Simulation summary

4.9 nm⁻² single-silanol α-cristobalite SiO₂(101) modified by 4.9 nm⁻² HF, recoil ejection of F from the surface, kick along the outward normal to the F atom, which has no covalent bonds to the surface and lies 1.97 Å below the highest atom, 1.63 nm² cell at 0 K | DFT-r2SCAN | F-H distance at its nearest contact with the surface (before the kick) 1.32 Å | Bader partial charge on the recoil fluorine atom before it is kicked -0.80 e